Computed values

We ran PBEsol on the (11-20) face of Al$_{3}$Cu in R-3m (8.5 Å thick film) and found that its N(E) within ~0.2 eV of E$_{F}$ is 0.324 states/eV per atom.

When the (100) face of GeSiW in I4mm (6.6 Å thick film) is calculated with WC, the N(E) within ~0.2 eV of E$_{F}$ is 0.756 states/eV per atom.

When the (100) face of As$_{2}$FeNiRb in I-4m2 (5.7 Å thick film) is calculated with LDA (remark: doubtful), the N(E) within ~0.2 eV of E$_{F}$ is 0.969 states/eV per atom.

We ran MS2 on the (111) face of Al$_{2}$Pd in Fm-3m (17.2 Å thick film) and found that its N(E) within ~0.2 eV of E$_{F}$ is 0.385 states/eV per atom.

We ran PBEsol on a (11-20) surface slab of Bi (about 12 Å thick, with tin in place of the outermost bismuth) and found that its N(E) within ~0.2 eV of E$_{F}$ is 0.608 states/eV per atom.

When the (100) face of CoHfNiSi$_{2}$ in I-4m2 (5.5 Å thick film) is calculated with PBE, the N(E) within ~0.2 eV of E$_{F}$ is 0.989 states/eV per atom.

We ran r2SCAN on the (11-20) face of HfZr in P-6m2 (6.3 Å thick film) (remark: doubtful) and found that its N(E) within ~0.2 eV of E$_{F}$ is 0.880 states/eV per atom.

We ran PBE on the (110) face of LaNiSi in I4$_{1}$md (4.4 Å thick film) and found that its N(E) within ~0.2 eV of E$_{F}$ is 0.872 states/eV per atom.

We ran PBE on CsCl-type CuY and found that its N(E) within ~0.2 eV of E$_{F}$ is 0.587 states/eV per atom and its mean Fermi velocity ⟨v$_{F}$⟩ is 5.823 10⁵ m/s.

We ran PBEsol on PdPt in C2/m and found that its N(E) within ~0.2 eV of E$_{F}$ is 1.978 states/eV per atom and its mean Fermi velocity ⟨v$_{F}$⟩ is 2.835 10⁵ m/s.

When the (001) face of Fe in Fm-3m (18.7 Å thick film) is calculated with PBEsol (remark: doubtful), the N(E) within ~0.2 eV of E$_{F}$ is 1.828 states/eV per atom.

When ScSn$_{3}$ in P6$_{3}$/mmc is calculated with r2SCAN+SOC, the N(E) within ~0.2 eV of E$_{F}$ is 0.591 states/eV per atom.

We ran PBE on the (100) face of As$_{2}$BaCoCu in I-4m2 (4.1 Å thick film) and found that its N(E) within ~0.2 eV of E$_{F}$ is 0.672 states/eV per atom, its spin polarisation near the Fermi level is -13.47 % and its maximum site-projected spin moment is 0.114 μ_B.

We ran PBE on Ta2Nb3CN4 in I4/mmm (remark: doubtful: the k-mesh, or the interpolation on it, may be too coarse) and found that its N(E) within ~0.2 eV of E$_{F}$ is 0.412 states/eV per atom.

When the (110) surface of MoGeSi in I4mm (11.5 Å film) is calculated with PBEsol, the N(E) within ~0.2 eV of E$_{F}$ is 0.541 states/eV per atom.

When the (100) face of Hg$_{2}$Rb in Imma (8.0 Å thick film) is calculated with PBEsol, the N(E) within ~0.2 eV of E$_{F}$ is 0.523 states/eV per atom.

When PdPb2Sn2 in P2/c is calculated with PBEsol (remark: doubtful), the N(E) within ~0.2 eV of E$_{F}$ is 0.409 states/eV per atom.

When the (11-20) surface of WC-type NbN in P-6m2 (13.3 Å film) is calculated with r2SCAN, the N(E) within ~0.2 eV of E$_{F}$ is 0.365 states/eV per atom.

When a two-dimensional crystal of FeSe in P4/nmm (number of layers: 1) is calculated with rev-vdW-DF2 (remark: doubtful), the N(E) within ~0.2 eV of E$_{F}$ is 0.705 states/eV per atom.

When the (10-10) face of CoCuSn$_{2}$ in P-3m1 (3.4 Å thick film) is calculated with PBE (remark: doubtful), the N(E) within ~0.2 eV of E$_{F}$ is 1.036 states/eV per atom.

We ran r2SCAN on CoGeNiSi$_{3}$ in R3m and found that its N(E) within ~0.2 eV of E$_{F}$ is 0.195 states/eV per atom.

We ran PBEsol on the (010) face of orthorhombic PdSi (3.5 Å thick film) and found that its N(E) within ~0.2 eV of E$_{F}$ is 0.468 states/eV per atom.

We ran r2SCAN on the (100) surface of Hf2CSi in Imm2 (7.7 Å film) and found that its N(E) within ~0.2 eV of E$_{F}$ is 0.698 states/eV per atom.

When the (0001) face of D019 Co$_{3}$Mo (4.1 Å thick film) is calculated with PBE, the N(E) within ~0.2 eV of E$_{F}$ is 1.303 states/eV per atom, the spin polarisation near the Fermi level is -48.54 % and the maximum site-projected spin moment is 0.914 μ_B.